Simulation summary

optB86b-vdW run on Bi2 O7 Te2 (C2/m), +2% uniaxial strain along [100] finished: strain energy = 2.427 meV atom⁻¹, uniaxial stress (+ tensile, − compressive) = 2.510 GPa